According to a tunnelling model on r²SCAN (VASP, relaxed), C for Si in plane 3 (site 4, with 4 Si as neighbours) at a contact of amorphous Ti0.50Si0.50 on Si, sample 14 has a base-10 logarithm of the contact resistivity in Ω·cm² of -9.19.